DFT results

With r²SCAN+rVV10, we obtain for Cs3LiHg2Cl9 (space group P-3m1) an average volume per atom of 27.6 Å3/atom.
Calculations on lanthanum oxysulfate (space group I-42m) with r2SCAN meta-GGA yield a ΔE(VB1–VB2) of 0.05 eV.
With r2SCAN meta-GGA, we obtain for Pt4RhMg5 (space group P4/mmm) an ε1 at 633 nm of -14 and an imaginary relative permittivity (2nk) at 633 nm of 16.
With HSE06 hybrid DFT, we obtain for CeTlK2Se4 (space group P2/m) a computed bandgap energy of 0.00 eV.
Calculations on C19H10ClNO4 (space group Cc) with r²SCAN+rVV10 yield an energy above the ground-state hull of 286 meV/atom, a cohesive energy (E_coh) of 5.52 eV atom⁻¹ and a volumetric mass density of 1.66 g/cm^3.
Calculations on IrZnF6 (space group R-3) with r2SCAN meta-GGA yield a shear modulus of elasticity of 24.1 GPa, a Young's modulus of elasticity of 60.0 GPa, a ν of 0.24, a volumetric mass density of 6.21 g/cm^3, a modulus of hydrostatic compression of 35.7 GPa and an elastic anisotropy index Aᵁ of 2.7.
With r2SCAN meta-GGA, we obtain for CrGeON (space group P4/mmm) a chromium electric field gradient (Vzz) of 1.98 ×10²¹ V/m², an asymmetry parameter of the electric field gradient at Cr of 0.00, an absolute value of the nuclear quadrupole coupling constant of chromium of 7.18 MHz, a highest nuclear quadrupole resonance frequency of chromium of 3.59 MHz, a germanium electric field gradient (Vzz) of 6.89 ×10²¹ V/m² and an asymmetry parameter of the electric field gradient at Ge of 0.00.
Calculations on ThPbTl2Se4 (space group P2/m) with HSE06 hybrid DFT yield a computed bandgap energy of 1.56 eV.
Calculations on C12H12Ag2N8Zn (space group P-42_1c) with r²SCAN+rVV10 yield an average volume per atom of 10.8 Å3/atom.
Calculations on Sc2HfCu4Si4 (space group Immm) with r2SCAN meta-GGA yield a Sc 3d partial density of states at the Fermi level per eV per Sc atom of 0.44, a Hf 5d partial density of states at the Fermi level per eV per Hf atom of 0.68, a Cu 3d partial density of states at the Fermi level per eV per Cu atom of 0.076 and a Si 3p partial density of states at the Fermi level per eV per Si atom of 0.15.
Calculations on NiCr5O9 (space group P-3) with r²SCAN+U yield a max. atomic-sphere spin moment ms of 2.42 μ_B.
Calculations on Al8Cu4YSi (space group I4/mmm) with r2SCAN meta-GGA yield a bare Drude plasma energy of 4.64 eV, a lowest principal unscreened plasma frequency of 3.32 eV, a lowest plasmon excitation energy of 15.89 eV, a solar absorptance αs (opaque) of 39 %, a T_lum (film thickness 10 nm) of 23 % and a width of the photon-energy range with hyperbolic dispersion of 0.00 eV.
Calculations on Sn3AlPt12 (space group P4/mmm) with r2SCAN meta-GGA yield an elastic stiffness C11 of 310 GPa, an elastic stiffness C12 of 188 GPa, an elastic stiffness C13 of 186 GPa, an elastic stiffness C33 of 307 GPa, an elastic stiffness C44 of 82.9 GPa and an elastic stiffness C66 of 86.9 GPa.
Calculations on AuNiLa2 (space group Pmc2_1) with r2SCAN meta-GGA yield an ε1 at 633 nm of -6.6 and an imaginary relative permittivity (2nk) at 633 nm of 19.
With HSE06 hybrid DFT, we obtain for CuNa2F4 (space group P2_1/c) a computed minimum direct band gap of 5.43 eV.
Experiment gives AlCrVC (MAX 211, P63/mmc) a bulk modulus of 219 GPa (anvil cell compression). Calculations on AlCrVC (space group P-6m2) with r2SCAN meta-GGA yield a shear modulus of elasticity of 138 GPa, a Young's modulus of elasticity of 325 GPa, a ν of 0.18, a volumetric mass density of 5.08 g/cm^3, a modulus of hydrostatic compression of 169 GPa and an elastic anisotropy index Aᵁ of 0.02.